First-principles data

According to PET-OMat-S (machine-learned potential), hexagonal Nb2Hf [P-62m] has a formation energy per atom of 0.2 eV/atom.

At the PET-OMat-S+D3(BJ) (machine-learned potential) level, monoclinic Ga2IBr [C2/m] shows a formation energy per atom of -0.6 eV/atom.

At the PET-OMat-S (machine-learned potential) level, monoclinic Sn2HfSe6 [C2/m] (remark: doubtful: it includes the strain energy of another functional's geometry) shows a formation energy per atom of -0.6 eV/atom.

According to HSE06 hybrid DFT, rhombohedral Hg3CdSe3Te [R3m] has a formation energy per atom of -0.4 eV/atom.

At the rVV10 level, trigonal GaAl3N3Bi [P3m1] shows a formation energy per atom of -0.9 eV/atom.

According to BEEF-vdW, monoclinic ScYCa4Te6 [C2/m] has a formation energy per atom of -1.5 eV/atom.

At the DFT (PBEsol) level, trigonal Sn2GeSi [P3m1] shows a formation energy per atom of 0.2 eV/atom.

At the HSE06 hybrid DFT level, tetragonal Y2La2Ge2O [I4/mmm] (remark: doubtful: it includes the strain energy of another functional's geometry) shows a formation energy per atom of -1.5 eV/atom.